Computed values

1. ilmenite-type TiSnO3 (space group R-3): r2SCAN+rVV10, calibrated ¹¹⁹Sn Mössbauer isomer shift 2.88 mm/s